Simulation summary

Formula; Symmetry; System; Functional; Remark; Result
indium phosphide (InP); F4̄3m; Ge_P substitutional defect at a 90° Shockley partial with In core, Burgers vector 1/6⟨112⟩, line along ⟨110⟩, glide plane (111), core structure: glide set, with the double-period reconstruction, one defect per 16.7 Å of line; HSE06 on r²SCAN geometries; "not checked against measurements; includes the potential of a charged line, which depends on the cell"; (+1/-1) transition level above the bulk valence band maximum for the defect at the dislocation core 1.13 eV
aluminum arsenide (AlAs); F4̄3m; Si_Al substitutional defect at a 90° Shockley partial with As core, Burgers vector 1/6⟨112⟩, line along ⟨110⟩, glide plane (111), core structure: glide set, with the double-period reconstruction, one defect per 16.1 Å of line; HSE06 on r²SCAN geometries; "not checked against measurements; includes the potential of a charged line, which depends on the cell"; (+1/-3) transition level above the bulk valence band maximum for the defect at the dislocation core 1.07 eV